## rutile MgF2 (P42/mnm), P on Mg's site
HSE06 results
maximum stable charge state: 3 e
lowest stable charge state: -3 e